Simulation summary

Formula	Space group	Theory	Lattice constant a [Å]	Lattice constant c [Å]	Density [g/cm³]	Mean distance to the nearest neighbour [Å]	Shortest distance between two atoms [Å]
PdCo2Si6	P-3m1	DFT (LDA)	3.765	9.756	5.447	2.278	2.226